DFT results

When the (100) InGa$_{2}$Al$_{3}$Sb$_{6}$ surface in #5 (20.0 Å thick film) is calculated with PBE, the EA is 4.06 eV.
When La$_{3}$In$_{4}$Ge in #140 is calculated with PET-OMAD-S (machine-learned potential), the formation energy is -0.58 eV/atom.
In the lab, bulk SiC (β (cubic, 3C), F-43m) shows a band gap of 2.3 eV. When the (110) 3C-SiC surface (d$_{slab}$ = 9.2 Å, hydrogen termination) is calculated with PBE0@PBE, the computed E$_{gap}$ is 3.62 eV.
We ran PBEsol on B$_{6}$AsN$_{5}$ in #157 and found that its relative permittivity ε$_{r}$ (electronic contribution, averaged over directions) is 5.875, its long-wavelength index of refraction (isotropic average) is 2.424 and its optical anisotropy Δn (n$_{e}$ − n$_{o}$) is 0.056.
We ran PBE on Cu substituting for Zn (site 2 of 2) in MgCdZn2O4 in Cm (1 in 8) and found that its substitution energy E$_{sub}$ is 2.41 eV.
We ran LDA on the (101) surface of tetragonal InTe in I4/mcm (8.3 Å film) and found that its EA is 4.14 eV.
When undoped Al2SiO5 (kyanite, P-1) is measured, the band gap is 9.4 eV (300 K, normal-incidence specular reflectance). When the neutral oxygen vacancy (V$_{\mathrm{O}}$) (site 5 of 10) in kyanite (Al$_{2}$SiO$_{5}$) in #2 (calculated in a cell of 32 atoms) is calculated with PBE+D3, the computed maximum gap around the Fermi energy is 3.525 eV and the computed HOMO-LUMO energy gap ΔE$_{HL}$ is 3.525 eV.
We ran rSCAN on Ti$_{4}$PdPt$_{3}$SnSi$_{3}$ in #160 and found that its computed E$_{gap}$ is 0.99 eV.